1. Ba2ZnAsBi [Ima2], +2.4% uniaxial strain along [100]: PBE energy relative to the unstrained cell 3.265 meV/atom, uniaxial stress, positive in tension 1.256 GPa